DFT results

| compound | space group | system | method | remark | result | experiment |
|---|---|---|---|---|---|---|
| Re2N | P63/mmc | neutral N interstitial, 24-atom cell | DFT (PBEsol) | - | N(E) within ~0.4 eV of E_F 0.395 states/eV per atom | - |
| delafossite copper indium oxide | - | (11-20) surface plane, slab thickness = 10.1 Å | r2SCAN meta-GGA | - | conduction band minimum below the vacuum level 4.02 eV | - |
| corundum-type diindium trioxide | - | (0001) surface plane, slab thickness = 4.9 Å | r2SCAN meta-GGA | - | conduction band minimum below the vacuum level 4.05 eV | In2O3 (Ia-3): electron affinity = 4.5 eV |
| ordered Ga2Se1.5Te1.5 | Cm, no. 8 | - | DFT-LDA | doubtful: it includes the strain energy of another functional's geometry | enthalpy of formation -0.23 eV atom⁻¹ | - |
| NbMoS4 | P-6m2, no. 187 | neutral vacant sulfur site (Va_S) (next to 3 Nb), 24 atoms/cell | PBE+D3(BJ) | - | N(E) within ~0.4 eV of E_F 0.277 states/eV per atom | - |
| ordered Ta0.5Nb0.5Co3 | P-6m2, no. 187 | neutral vacant cobalt site (Va_Co) (site 2 of 2), 24 atoms/cell | r²SCAN+rVV10 | - | N(E) within ~0.4 eV of E_F 0.949 states/eV per atom | - |
| ordered Cs0.5K0.5F | P4/mmm, no. 123 | (110) surface plane, slab thickness = 8.8 Å | HSE06@PBE | - | conduction band minimum below the vacuum level 0.69 eV | - |
| InGaAl2N4 | P4mm, no. 99 | - | DFT (PBE) | - | N(E) within ~0.4 eV of E_F 0.038 states/eV per atom | - |